First-principles data

Formula; System; Method; Remark; Shortest bond length Al-N [Å]; Longest bond length Al-N [Å]; Bond length Al-Cl (to the adsorbate) [Å]
AlN(0001) with 75% F coverage relative to the top-layer Al sites; "surface Al atom (bonded to 3 N, and to Cl of the adsorbate; 1.7 Å below the adsorbate-free surface's top heavy atom) beside reacted SiMe3Cl (split into C3H9Si (on F) and Cl (on Al)), coverage 1.00 per nm²"; r2SCAN+rVV10; "the slab has an unscreened polarization field; other products may be lower"; 1.88; 1.91; 2.14